Calculated properties

formula & space group & system & method & remark & result \\
\hline
GaIn2Mg3 & - & (010)-oriented film, t_film ≈ 14 Å, surface ∥ parent {110}_tet, Ge replacing the outermost Ga & HSE06 & doubtful & electron work function 3.76 eV \\
Mo2WZrS8 & P-6m2, hexagonal & neutral Mo vacancy, supercell of 36 atoms & r2SCAN+rVV10 & - & density of electronic states g(E) within roughly 0.4 eV on either side of the Fermi level 0.168 states/eV per atom \\
Ru3Ir & P-6m2 & - & PBEsol & - & density of electronic states g(E) within roughly 0.4 eV on either side of the Fermi level 0.824 states/eV per atom \\
CoAgRb2Cl6 & P-3m1, trigonal & (10-10)-oriented surface, d_slab = 11.8 Å & HSE06 & - & surface energy 0.10 J/m2 \\
In2Rh3Mg & P4/mmm, tetragonal & (110)-oriented surface, d_slab = 6.7 Å & TM & - & density of electronic states g(E) within roughly 0.2 eV on either side of the Fermi level 0.645 states/eV per atom \\
Ga2Mg3GeO8 & Cm, monoclinic & neutral Ga vacancy (site 1 of 2), 28 atoms per supercell, pure elements as reference & HSE06 & doubtful: it includes the strain energy of another functional's geometry & defect formation energy 9.80 eV \\
Sn2Be2P3As & C2, monoclinic & - & r2SCAN+SOC & - & calculated width of the largest electronic gap close to E_F 1.038 eV; calculated gap between the highest occupied and lowest unoccupied levels 1.038 eV \\
cubic Cs2NaAlF6 & Fm-3m & - & r2SCAN & - & formation energy per atom -3.43 eV per atom \\